bare a-InGaZnO4, band of the antisymmetric C-H stretch of CH3 bonded to two Zn (the higher in wavenumber of 2 such; one mode per cell) at the reacting site after the step AlMe2* → AlMe* + Me* (earlier: AlMe3 monomer dissociates at its bond to Me), 1.2 nm² cell; r2SCAN+rVV10 (remark: such values missed their lab check in r2SCAN+rVV10; one small patch, and a learned potential made the glass; the product may have lower forms); ν̃_harm: 3099 cm-1; Morse-corrected vibrational frequency: 2971 cm-1; harmonic wavenumber after deuteration (H → D): 2292 cm-1
MgO(111) bearing 13.1 bridging OH per nm², band of the rock of CH3 bonded to N (the highest in wavenumber of 3 such; 3 modes per cell) at the reacting site after the step O-H* + Hf(NMe2)4 → O-Hf(NMe2)3* + HNMe2, 0.9 nm² cell; r2SCAN+rVV10 (remark: such values missed their lab check in r2SCAN+rVV10; the product may have lower forms); mean harmonic wavenumber weighted by IR intensity: 1258 cm-1
clean (0001) surface of ruthenium, band of the Ru-Ti stretch of Ti bonded to three Cl and Ru (mixed with the Ti-Cl stretch of Cl bonded to two Ru and Ti; one mode per cell) at the reacting site after the step TiCl4 → TiCl3* + Cl*, 1.0 nm² cell; DFT-PBEsol (remark: such values missed their lab check in r2SCAN+rVV10; the product may have lower forms); ν̃_harm: 311 cm-1
clean (111) surface of rhodium, band of the antisymmetric Mo-Cl stretch of Cl bonded to Mo and Rh (one mode per cell) at the reacting site after the step MoCl5 → MoCl4* + Cl*, 1.0 nm² cell; DFT-PBEsol (remark: such values missed their lab check in r2SCAN+rVV10; the product may have lower forms); ν̃_harm: 318 cm-1
bare Mo(110), band of the skeletal bend at CH bonded to two C and three Mo (the 5th highest in wavenumber of 5 such; one mode per cell) at the reacting site after the step Pt(MeCp)Me3 → Pt(MeCp)Me2* + Me*, 1.1 nm² cell; rev-vdW-DF2 (remark: such values missed their lab check in r2SCAN+rVV10; other bonds also changed, which the equation doesn't show; the product may have lower forms); ν̃_harm: 300 cm-1
α-cristobalite SiO2(101) with 4.9 single silanols per nm², band of the bend of OH bonded to Si (the lower in wavenumber of 2 such; one mode per cell) at the reacting site after the step Al-O-H* + Hf(NMe2)4 → Al-O-Hf(NMe2)3* + HNMe2 (earlier: AlMe3 monomer binds at O-H and loses Me as CH4, then H2O replaces the grafted group's Me with OH, releasing CH4 (twice)), 1.6 nm² cell; r2SCAN+rVV10 (remark: such values missed their lab check in r2SCAN+rVV10; the product may have lower forms); ν̃_harm: 1117 cm-1; harmonic wavenumber after deuteration (H → D): 826 cm-1
β-Si3N4(0001) (NH2: 6.0 nm⁻², NH: 6.0 nm⁻²), band of the rock of NH2 bonded to Si (the lower in wavenumber of 2 such; 2 modes per cell) at the reacting site after the step Ru(dmbd)(CO)3 → Ru(dmbd)(CO)2* + CO (dmbd = 2,3-dimethylbutadiene), 1.5 nm² cell; rev-vdW-DF2 (remark: such values missed their lab check in r2SCAN+rVV10; the product may have lower forms); mean harmonic wavenumber weighted by IR intensity: 838 cm-1
4H-SiC(0001), with one H on each top Si atom, band of the antisymmetric C-H stretch of CH3 bonded to N (the 2nd highest in wavenumber of 3 such; 3 modes per cell) at the reacting site after the step Si-H* + Hf(NMe2)4 → Si-Hf(NMe2)3* + HNMe2, 1.0 nm² cell; rev-vdW-DF2 (remark: the product may have lower forms); mean harmonic wavenumber weighted by IR intensity: 2992 cm-1